ordered chalcopyrite ZnSnP$_{2}$, silicon dopant on a phosphorus site, 1/16 substitution
functional: r2SCAN meta-GGA
remark: doubtful
total magnetic moment per cell: 0.185 μ_B
maximum spin magnetic moment on a single atom: 0.047 μ_B

2H-ScCuO$_{2}$, tungsten dopant on a scandium site, 12.5% W doping
functional: PBEsol+SOC
total magnetic moment per cell: 2.937 μ_B
maximum spin magnetic moment on a single atom: 1.931 μ_B
magnitude of the largest atomic orbital magnetic moment: 0.214 μ_B

RbBaHgBi (F-43m), (110) surface, 5.9 Å film
functional: HSE06 hybrid DFT
conduction band minimum below the vacuum level: 1.78 eV

PtTeSe$_{4}$, neutral selenium-site vacancy (next to 2 Pt and 1 Te) in a sheet, 36-atom host supercell
functional: r2SCAN meta-GGA
computed largest energy gap near the Fermi level: 0.365 eV
computed gap between the highest occupied and lowest unoccupied levels: 0.281 eV

Ti$_{2}$Te (I4/mmm), (100) surface, film 8.7 angstroms in thickness
functional: DFT (PBEsol)
work function: 3.61 eV

MnCoSn$_{4}$ (I422), (100) surface, film 12.9 angstroms in thickness
functional: DFT (PBEsol)
computed bandgap energy: 0.00 eV

SrMn$_{2}$F$_{6}$ (P$\bar{3}$1m), (10$\bar{1}$1) surface, film 10.5 angstroms in thickness
functional: optB88-vdW
total magnetic moment per atom: 1.11 μ_B/atom

Ag$_{2}$Al$_{2}$SSe$_{3}$ (C2), (100) surface, film 5.4 angstroms in thickness
functional: evGW0@r²SCAN
computed minimum vertical band gap: 4.383 eV

SrLa$_{2}$Bi$_{9}$ (P4/mmm)
functional: HSE06 hybrid DFT
near-Fermi-level density of states (DOS, window half-width ≈ 0.4 eV): 0.452 states/eV per atom

Mg$_{3}$Y$_{3}$Ag$_{2}$Zn (P31m), neutral antisite magnesium on the silver sublattice, 27-atom host supercell
functional: DFT (PBEsol)
near-Fermi-level density of states (DOS, window half-width ≈ 0.4 eV): 0.780 states/eV per atom

Ruddlesden-Popper Ba2ZrO4 (I4/mmm), Si substituting for O (next to 1 Zr), 1 in 20
functional: DFT (PBEsol)
substitution energy E$_{sub}$: 8.45 eV

Ca$_{5}$SbP$_{2}$ (Fmmm), sulfur dopant on a phosphorus site, 1/8 substitution
functional: r2SCAN meta-GGA
unit cell dimension a: 11.20 angstrom
b lattice parameter: 11.21 angstrom
c-axis length: 13.73 angstrom
mean distance between the dopant and its 8 nearest neighbours: 3.022 angstrom
ΔV$_{atom}$/V$_{atom}$: -0.376 %

Sc2Cu2Sn (Cmmm), (110) surface, 11.8 Å film
functional: HSE06 hybrid DFT
computed bandgap energy: 0.00 eV

MgLa3Al (Cmcm)
functional: r2SCAN meta-GGA
unit cell dimension a: 5.553 angstrom
b lattice parameter: 19.85 angstrom
c-axis length: 5.558 angstrom
crystallographic density D$_{x}$: 5.074 g/cc
avg. NN distance r$_{NN}$: 3.310 angstrom
shortest interatomic contact: 3.278 angstrom

Hf$_{4}$C$_{2}$SbTe (P$\bar{6}$m2), molybdenum dopant on an antimony site, 1/4 substitution
functional: DFT (PBEsol)
near-Fermi-level density of states (DOS, window half-width ≈ 0.4 eV): 0.357 states/eV per atom

PdSnSe$_{4}$ (C2/m)
functional: rVV10
formation energy from the elements: -0.29 eV per atom